1. monoclinic hafnium dioxide (space group P2<sub>1</sub>/c), tin substitutional on hafnium, charge +1, spin 1/2, about C1 symmetry, nucleus: O with 3 Hf at 2.04 to 2.20 Å, 2.65 Å from the atom with the most spin: DD-PBE0 on HSE06 geometries ¹⁷O isotropic hyperfine coupling constant -13.7 MHz, ¹⁷O axial hyperfine parameter b with A∥ = a + 2b -15.4 MHz, C<sub>Q</sub>(¹⁷O) -2.04 MHz, spin density integrated over the atom's Voronoi cell 0.090 electrons
2. quartz (silicon dioxide) (space group P3<sub>2</sub>21), niobium substitutional on silicon, charge 0, spin 1/2, about C2 symmetry, nucleus: O with 1 Si at 1.61 Å and 1 Nb at 1.90 Å, 1.9 Å from the atom with the most spin, mean of 2 alike: r²SCAN on HSE06 geometries (remark: in a test radical the isotropic part was over 25% off the all-electron value) ¹⁷O isotropic hyperfine coupling constant 0.05 MHz, ¹⁷O axial hyperfine parameter b with A∥ = a + 2b -6.25 MHz
3. alpha-aluminium oxide, chlorine substitutional on oxygen paired with a hydrogen interstitial defect, charge +1, spin 1/2, about C1 symmetry, nucleus: O with 4 Al at 1.86 to 1.98 Å and 1 H at 2.03 Å, 2.03 Å from the atom with the most spin: HSE06 (remark: this charge is never the stable one) ¹⁷O isotropic hyperfine coupling constant -34.4 MHz, ¹⁷O axial hyperfine parameter b with A∥ = a + 2b -9.23 MHz, C<sub>Q</sub>(¹⁷O) 2.21 MHz, asymmetry parameter η 0.49, spin density integrated over the atom's Voronoi cell 0.050 electrons, s-orbital spin population in the atom's PAW sphere 0.004 electrons